Computed values

Calculations on the reaction Si-N + HBr → Si-Br + H-N of one molecule with one Si-N bond in amorphous phase of Si₂N₂O (at one 1.78 Å bond picked as typical, with the attacked Si bonded to 1 O and 3 N, and the leaving N to 3 Si at angles of 123° and 123° to the bond) with PBE0-D3(BJ) on r²SCAN+rVV10 geometries (remark: a learned potential made the glass; the molecule splits at another bond first; the attacked bond doesn't fully break) yield a computed Γ–Γ gap of the periodic cell in the product configuration of 5.27 eV.

With r²SCAN+rVV10, we obtain for the reaction Si-N + H2S → Si-SH + H-N of one molecule with one Si-N bond in amorphous SiCN:H with a hydrogen content of 39 at.% (simulation cell Si₃₆N₂₂C₂₈H₅₄) (at one 1.79 Å bond picked for a low product, with the attacked Si bonded to 4 N, and the leaving N to 3 Si at angles of 112° and 127° to the bond) (remark: the glass is a bond-switching model) a computed gamma-point energy gap of the simulation cell before exposure to the molecule of 3.89 eV, a computed E_g(Γ) of the cell in the reactant complex of 3.88 eV, a computed E_g(Γ) at the transition state of 3.73 eV and a computed Γ–Γ gap of the periodic cell in the product configuration of 3.92 eV.

Calculations on the reaction Si-Si + HF → Si-F + H-Si of one molecule with one Si-Si bond in hydrogenated amorphous silicon carbide (a-SiC:H, 42 at.% H, Si₄₀C₄₄H₆₀ cell) (at one 2.48 Å bond picked as typical, with the attacked Si bonded to 3 C and 1 Si, and the leaving Si to 3 C and 1 Si at angles of 99°, 107° and 110° to the bond) with PBE0-D3(BJ) on r²SCAN+rVV10 geometries (remark: the glass is a bond-switching model) yield a computed gamma-point energy gap of the simulation cell before exposure to the molecule of 4.32 eV, a computed E_g(Γ) of the cell in the reactant complex of 4.32 eV and a computed Γ–Γ gap of the periodic cell in the product configuration of 4.45 eV.